First-principles data

RPBE gives Si substituting for Ni at the coincidence interface of Si-terminated NiSi2(111) with Ta-terminated WC-type TaN(0001) (one antisite atom per 0.88 nm², 7:12 coincidence of surface cells, 10.9° rotation, TaN strained by -1% and -1%) (remark: the same calculation in r2SCAN missed its lab check; an idealized interface, with no sites tried inside the TaN; the conductor would break within itself first) a Rice–Wang ΔW per antisite atom segregated to the NiSi2 fracture surface (negative if embrittling) of 0.27 eV.
RPBE predicts that Ni substituting for Al at the metastable form of the coincidence interface of NiAl(110) with N-terminated wurtzite AlN(000-1) (one antisite atom per 0.93 nm², 8:11 coincidence of surface cells, 12.4° rotation, AlN strained by 3.7% and -2.7%) (remark: the same calculation in r2SCAN missed its lab check; an idealized interface, with no sites tried inside the AlN; the clean interface may be only metastable; the conductor would break within itself first; the fracture surfaces are metastable) has a Rice–Wang ΔW per antisite atom segregated to the NiAl fracture surface (negative if embrittling) of 0.18 eV.
r2SCAN predicts that Si_W at the (103)[010] symmetric tilt grain boundary in C11b WSi2 (1.00 nm² per antisite atom) (remark: not checked against measurements) has a Rice-Wang change in reversible work of separation per antisite atom (negative if embrittling), antisite atom at its energetically preferred site on either cleaved surface of -3.58 eV, a ΔW_sep, antisite at its most stable fracture-surface site (either surface), per unit area of -0.58 J/m^2 and a surface segregation energy of an antisite defect in bulk WSi2, most stable site on either fracture surface, negative if bound of -5.14 eV.
RPBE predicts that Ni substituting for Al at the coincidence interface of NiAl(110) with bcc Ta(110) (one antisite atom per 0.70 nm², matched at 2:3 surface cells, rotated by 0°, Ta strained by 0.1% and 0.1%) (remark: the same calculation in r2SCAN missed its lab check; an idealized interface, with no sites tried inside the Ta; the conductor would break within itself first) has a Rice–Wang ΔW per antisite atom segregated to the NiAl fracture surface (negative if embrittling) of 0.33 eV.
PBEsol gives W substituting for Si at the coincidence interface of tetragonal WSi2(110) with Ta-terminated WC-type TaN(0001) (one antisite atom per 0.71 nm², matched at 4:9 surface cells, rotated by 0.2°, TaN strained by 3.1% and 2.3%) (remark: the same calculation in r2SCAN missed its lab check; an idealized interface, with no sites tried inside the TaN; the conductor would break within itself first) a Rice–Wang ΔW per antisite atom segregated to the WSi2 fracture surface (negative if embrittling) of -0.24 eV.
PBEsol predicts that Mo_Si at the (114)[1-10] symmetric tilt grain boundary in C11b MoSi2 (0.81 nm² per antisite atom) (remark: not checked against measurements; the fracture surfaces are metastable) has a Rice-Wang change in reversible work of separation per antisite atom (negative if embrittling), antisite atom at its energetically preferred site on either cleaved surface of 0.70 eV.
RPBE predicts that aluminum atom in place of scandium at the Σ5 [001](210) symmetric tilt grain boundary in L12 Al3Sc (1.12 nm² per antisite atom) (remark: not checked against measurements) has an antisite-induced change in the ideal work of separation, per antisite atom, in the Rice-Wang model (negative if cohesion is weakened), without migration of the antisite atom to another surface site of -0.11 eV.
RPBE gives Al substituting for Sc at the coincidence interface of Al3Sc(111) with N-terminated WC-type TaN(0001) (one antisite atom per 0.87 nm², 1:4 coincidence of surface cells, 0° rotation, TaN strained by -1.6% and -1.6%) (remark: the same calculation in r2SCAN missed its lab check; an idealized interface, with no sites tried inside the TaN; the conductor would break within itself first; the fracture surfaces are metastable) a Rice–Wang ΔW per antisite atom segregated to the TaN fracture surface (negative if embrittling) of -0.89 eV.